crystal, case, theory, remark, Zn 1s BE shift (initial state only) vs. mean Zn BE of the defect-free film [eV], initial-state Zn 1s core-level shift (CLS) from the same atom's binding energy in the pristine structure [eV]
amorphous InGaZnO4 (a-InGaZnO4), "Zn atom (neighbours O at 2.07, 2.08, 2.11, 2.16 and 2.16 Å; nearest metal Zn at 2.71 Å; 3.2 Å from the defect) at interstitial H (charge +1; as a hydroxyl; nearest metals Zn at 2.4 Å, In at 2.7 Å, In at 2.9 Å, Zn at 2.9 Å and In at 2.9 Å)", r2SCAN meta-GGA, "not checked against measurements; a learned potential made the glass; includes a lasting rearrangement of the glass; without the cell's charged background, about 0.2 eV higher per unit of positive charge; with the core hole its sign may differ", 0.12, -0.78